Task: estimate the PBEsol result for the (110) surface of K2NaCrH6 [Fm-3m] (5.7 Å film).
Answer: highest spin moment of any atom 2.861 μ_B